Within ωB97M-V//ωB97X-D3(BJ), the gas-phase dissociation CF2=CH⁻ → C2HF⁻ + F (parent molecule: 2,2-difluorovinyl radical) (remark: not checked against measurements) is found to have an E_diss at 0 K of 4.95 eV.

A freestanding nanowire (growth direction [100], diameter 1.06 nm) of RhSi (rhodium monosilicide) (P2₁3) (modeled as a periodic Rh₁₆Si₁₆ cell of 32 atoms) was studied in PBEsol on rescaled r2SCAN geometries (remark: this method missed its lab check on elements' work functions), where its work function Φ equals 4.81 eV.

N replacing Ge at the coherent twin interface with (111) twin plane in Ge (germanium) (Fd3̄m) (charge state +1) was studied in PBEsol on rescaled r2SCAN geometries (VASP) (remark: not checked against measurements), where its E_seg at the site nearest the fault plane, negative for binding equals -0.042 eV and its segregation energy at the lowest-energy site near the fault (negative = bound) equals -0.042 eV.

the aqueous cleavage of the Ge-O bond of GeH(GeH3)2-OH (a cluster model of germanium) by HF with H3O⁺ (3 further explicit waters, etchant at 1 mol/L, its parts already together, associative path) was studied in ωB97M-V/SMD//B3LYP-D4 (remark: this method missed its lab check; the change with temperature is unreliable; rough, as its top isn't a saddle), where its Gibbs energy of activation at 80 °C taken as the largest increase from the reactants or any preceding minimum equals 19.3 kJ/mol and its log10 of the pseudo-first-order Eyring rate constant per bond in s⁻¹ at 80 °C and 1 mol/L preassociated etchant equals 10.0.

Within optB88-vdW//rev-vdW-DF2, [Rh(cyclo-C(CHCH₃)CHCHCHCH)(CO)₂] adsorbed on the (111) surface of rhodium (remark: the same calculation in rev-vdW-DF2 missed its lab check; a ligand is bound by another atom than usual; some starts fell apart, so it may be short-lived) is found to have a ΔE_form (ref. Rh(s), CH₄(g), H₂O(g), H₂(g)) of 7.53 eV.

wurtzite-structure AlN with 8.33% of its cation sites occupied by Gd (single-domain (0001) epitaxial film, 0% biaxial strain, alloy modeled by one Al₄₄Gd₄N₄₈ SQS) was studied in DFT-LDA (remark: not checked against measurements), where its piezoelectric coefficient e33 equals 1.77 C/m², its piezoelectric coefficient e31 equals -0.70 C/m², its piezoelectric coefficient e15 equals -0.39 C/m² and its e31,f equals -1.36 C/m².

Within r2SCAN meta-GGA, an O atom (bonded to 1 In, 1 Ga and 1 Zn; 3.91 Å from the defect) at interstitial H (charge -1; as H on metal; nearest metals In at 1.9 Å, Zn at 2.1 Å, Ga at 2.1 Å, Zn at 2.3 Å and In at 3.1 Å) in amorphous InGaZnO₄ (a-InGaZnO₄) (remark: not checked against measurements; a learned potential made the glass; usually not the lowest form at this charge; without the cell's charged background, about 0.2 eV higher per unit of positive charge; with the core hole its sign may differ) is found to have an O 1s binding energy shift without final-state effects, relative to the O average in the defect-free film of -0.32 eV and an initial-state O 1s core-level binding energy shift relative to the same atom in the defect-free structure of -0.15 eV.

Within transition-state theory on optB88-vdW//r2SCAN+rVV10, the reaction O-[C4H12NSi]* + MoCp2H2 → O-MoH(C5H5)2* + [C4H12NSi]H (MoCp2H2 = bis(cyclopentadienyl)dihydridomolybdenum) at a full inhibitor layer of bis(dimethylamino)dimethylsilane (bound by SiMe2(NMe2)2 + H* → SiC4H12N* + C2H7N; 2.1 per nm²) on amorphous SiO₂ surface with an OH density of 4.1 nm⁻² (10 Pa gas pressure, 1.45 nm² cell) (remark: not checked against measurements; from a constrained structure, not a true saddle; one patch of a glass that a learned potential made; the slab has a lower form; with estimated vibrations) is found to have a log10(r_net / s⁻¹) per site at 150 °C, competing reactions neglected of -34.3, a log10(r_net / s⁻¹) per site at 250 °C, competing reactions neglected of -27.8 and a log10(r_net / s⁻¹) per site at 350 °C, competing reactions neglected of -23.4.

Within harmonic transition-state theory on RPBE//rev-vdW-DF2, the reaction SiClF3* → SiF3* + Cl* on Ru/Si-terminated CsCl-type RuSi(110) (remark: the reactant is unbound in this method, so this means little) is found to have a log10 kf(200 °C) in s⁻¹ of 1.4, a log10 kf(300 °C) in s⁻¹ of 3.2 and a log10 kf(400 °C) in s⁻¹ of 4.5.

Within r2SCAN+rVV10, a neutral O atom on C's site in H-covered 4H-SiC(0001) (0.98 nm² cell) (remark: includes a rearrangement of the surface) is found to have a change in the cell's outward dipole (with O in the second atomic layer, from the slab with O in the sixth atomic layer) of -0.06 e Å and a change in the cell's outward dipole (with O in the fourth atomic layer, from the slab with O in the sixth atomic layer) of -0.02 e Å.

tetragonal ZrO₂ in P42/nmc with La at 6.25% of the cation sites, compensating O vacancies at 1.56% and non-compensating O vacancies at 3.12% of the O sites (σ = 0, single SQS configuration, Zr₃₀La₂O₆₁) was studied in r2SCAN+rVV10 (remark: not checked against measurements), where its mean electronic dielectric constant equals 5.51.

non-defect O atom near the interface of a-In₃GaZn₂O₈ with an a-HfO₂ overlayer (0.4 Å into the amorphous HfO2 from interface 1, total charge +1, reaction: O-H → H on another O, sought towards the channel's middle) was studied in HISS (remark: one path at one site in one model; the start is hardly a minimum; not checked against measurements), where its Ea,fwd equals 0.01 eV and its reaction energy equals -0.42 eV.